{"compound": "(201) surface of antipolar orthorhombic (Pbca) HfO2", "system": "long axis a, with water at a chemical potential of -1.0 eV from a free molecule's energy at 0 K, lowest termination found", "method": "r2SCAN+rVV10", "remark": "not checked against measurements", "surface energy [J/m²]": 1.99, "water coverage [H2O per nm²]": 0}
{"compound": "Hf0.5Zr0.5O2 (110) surface (polar orthorhombic phase, space group Pca2_1, No. 29)", "system": "polar axis c, bare, lowest termination found", "method": "r2SCAN+rVV10", "remark": "not checked against measurements", "surface energy [J/m²]": 1.97}